Simulation summary

r2SCAN+rVV10 run on ScTe4Zn2 in P-3m1 finished: shear modulus = 8.1 GPa, Young's modulus = 22.8 GPa
r2SCAN+rVV10 run on HgS in I4132 finished: shear modulus = 13 GPa, Young's modulus = 35 GPa